Computed values

Sb replacing Ge (SbGe) in tetragonal Ag2 Cd1 Ge1 Te4 [I-42m] (1 out of 4) was studied in r2SCAN, where its a equals 6.403 angstrom, its unit-cell edge length c equals 12.83 angstrom, its mean dopant–neighbour distance over the 4 closest atoms equals 2.866 angstrom and its change in average atomic volume equals 1.895 %.
Within optB88-vdW, Ni substituting for Zr in Zr3O [P6322] (1 in 18) is found to have an electronic DOS in a window of about ±0.4 eV centered on the Fermi energy of 0.746 states/eV per atom.